Calculated properties

formula & symmetry & case & method & remark & result \\
\hline
beta-Ga2O3 & C2/m & Ti on Ga's site next to interstitial O, charge +1, at a 6-fold site of Ga and a 3-fold site of O, C1 symmetry & HSE06 at r2SCAN's lattice & - & O-O bond distance at the defect site 1.446 angstrom \\
monoclinic hafnium oxide & P2_1/c, No. 14 & O–O defect pair (O_{i}–O_{i}), charge -2, C1 symmetry & RPBE at r2SCAN's lattice & - & O-O bond distance at the defect site 1.450 angstrom \\
Ru(0001)-(2×2) with 0.25 ML of O in hcp sites & - & O atom (in O2; bonded to O, and to 2 Ru of the surface) of reacted O3 (split into O (on Ru) and O2 (on Ru)), coverage 0.99 per nm² & r2SCAN+rVV10 & other products may be lower & length of the O–O bond 1.43 angstrom; minimum O–Ru bond distance to the substrate 2.09 angstrom; maximum O–Ru bond distance to the substrate 2.10 angstrom; height h above the top non-H atom of the adsorbate-free slab 0.5 angstrom \\
clean Cu(100) & - & O atom (in O2; bonded to O, and to 2 Cu of the surface; one of 2 alike) of reacted O3 (split into O (on Cu) and O2 (on Cu)), coverage 0.99 per nm² & r2SCAN+rVV10 & other products may be lower & length of the O–O bond 1.48 angstrom; minimum O–Cu bond distance to the substrate 1.91 angstrom; maximum O–Cu bond distance to the substrate 2.00 angstrom; height h above the top non-H atom of the adsorbate-free slab 1.4 angstrom \\
InGaZnO4 (IGZO) & P2/m, No. 10 & Sn–O defect pair (Sn_{In}–O_{i}), Ga and Zn ordered in rows, charge +1, C1 symmetry & PBEsol at r2SCAN's lattice & the structure may be metastable in r2SCAN & O-O bond distance at the defect site 1.435 angstrom \\
clean α-Al2O3(0001) surface & - & O atom (bonded to O and Al of the surface) of adsorbed atomic O, coverage 0.73 per nm² & r2SCAN+rVV10 & - & O–O bond distance to the substrate surface 1.53 angstrom; r(O_ads–Al_surf) 1.77 angstrom; height h above the top non-H atom of the adsorbate-free slab 1.3 angstrom \\
bare TiN(100) & - & O atom (bonded to 2 O) of intact adsorbed O3, coverage 0.86 per nm² & r2SCAN+rVV10 & at best metastable, as a reacted form is lower & length of the O–O bond 1.43 angstrom; height h above the top non-H atom of the adsorbate-free slab 2.6 angstrom \\
α-quartz SiO2 & P3221 & interstitial O, charge +1, C1 symmetry & RPBE at r2SCAN's lattice & - & O-O bond distance at the defect site 1.357 angstrom \\